Calculated properties

DFT-PBEsol predicts that Cu3Ni3Sn2 in Pm has an atomic volume of 13 Å3/atom. DFT (r2SCAN) predicts that a (11-20) slab of Cu2AgRu in P3m1, #156 (5.3 Å slab) (remark: doubtful) has a surface energy per unit area of 1.6 J/m². DFT-PBEsol predicts that Cu5Pd2Rh in I4/mmm, #139 has an atomic volume of 13 Å3/atom. r²SCAN+D3(BJ)-ATM predicts that the point defect V_Sb⁰ (site 5 of 7) in Al6In2AsSb7 in P3m1, #156 (pure-element reservoirs, 48-atom supercell) (remark: doubtful: it includes the strain energy of another functional's geometry) has a defect formation energy of 4.2 eV. DFT (r2SCAN) gives the point defect Cd_Bi (site 2 of 2) in Bi2ScLaO6 in R3, #146 (1 out of 6) a total magnetization of the cell of 1 μ_B and a maximum site-projected spin moment of 0.188 μ_B. DFT-PBEsol gives a (010) slab of NiZr2Si2 in C2/m, #12 (3.9 Å slab) a surface energy per unit area of 2.5 J/m². DFT-PBEsol predicts that Pt4Cd4SiGe3 in Pm, #6 has a DOS within ~0.4 eV of E_F of 0.321 states/eV per atom and an enthalpy of mixing ΔH_mix from the Pnma end members CdPtSi and CdPtGe of -1.331 meV/atom. hybrid DFT (HSE06) predicts that rutile TiO2 has a calculated maximum bandgap in the neighbourhood of the Fermi energy of 3.440 eV and a calculated E_LUMO − E_HOMO of 3.440 eV. In the lab, it shows a band gap of 3.0 eV (rutile, direct). TM gives Al6RhNi2Co2Ru in Pmm2, #25 a magnetic moment per atom of 0.1 μB per atom. vdW-DF3-opt1 gives a neutral C vacancy (next to 4 Nb and 2 Ta) in TiNb2TaC4 in P4/mmm (32-atom cell, from the pure elements) (remark: doubtful: it includes the strain energy of another functional's geometry) a defect formation energy of 0.4 eV. DFT-PBEsol gives the point defect Pt_Ir in IrTaHf2 in P4/mmm, #123 (1 out of 8) a DOS within ~0.4 eV of E_F of 0.841 states/eV per atom. DFT (r2SCAN) predicts that a (100) slab of TaBa2As3 in Cmcm, #63 (6.4 Å slab) (remark: doubtful) has a DOS within ~0.2 eV of E_F of 0.420 states/eV per atom. PET-OMat-S (machine-learned potential) gives Y3Pt2Ga4 in C2/m a ΔE_f of -1.0 eV/atom. r²SCAN+rVV10 gives a (010) slab of wolframite-type WNiO4 (5.6 Å slab) (remark: not the ground state) an E_vac − E_CBM of 5.9 eV. hybrid DFT (HSE06) gives the (101) surface of Ti5Te4 in I4/m (13.8 Å film) a vacuum work function of 3.6 eV. DFT (r2SCAN) gives NiCoB in Fdd2, #43 a unit-cell edge length a of 7.867 angstrom, a lattice parameter b of 9.221 angstrom and a cell parameter along the c axis of 6.066 angstrom. r²SCAN+D3(BJ)-ATM predicts that AgSbS in Pnma has a ΔE_f of -0.2 eV/atom. DFT-PBEsol predicts that a (110) slab of NiRh3 in Pmmm, #47 (6.5 Å slab) has a DOS within ~0.2 eV of E_F of 1.838 states/eV per atom, a DOS spin polarization near E_F of -2.78 % and a maximum site-projected spin moment of 0.579 μ_B. DFT-PBEsol predicts that the (001) surface of Ti6CO2 in Pnnm (8.9 Å film) has a surface energy per unit area of 2.1 J/m². hybrid DFT (HSE06) gives a (100) slab of TaAgSrS4 in P2_1/m, #11 (11.8 Å slab) an E_vac − E_CBM of 3.9 eV. PET-OMat-S (machine-learned potential) gives Ga8Co2Mn in Cmmm, #65 a bulk elastic modulus of 80 GPa. MGGAC predicts that Ag2GeTe3 in Cmc21 (remark: doubtful) has a m_e* of 0.15 m_e. DFT (r2SCAN) predicts that the point defect Mg_Ag in AgBa5 in P4/mmm, #123 (1 out of 4) has a substitution energy E_sub of 0.5 eV. DFT-PBEsol predicts that SnGaAlMgAs4 in I-4, #82 has a harmonic average of the effective mass of holes over crystal directions of 0.139 m_e, a G_VRH of 28.83 GPa, a Young's modulus (Voigt–Reuss–Hill average) of 74.66 GPa, a maximum phonon frequency at Γ (simulation cell) of 331.3 cm⁻¹, an enthalpy of mixing ΔH_mix from the I-42m end members MgGa2SnAs4 and MgAl2SnAs4 of 1.174 meV/atom and a ν_VRH of 0.295.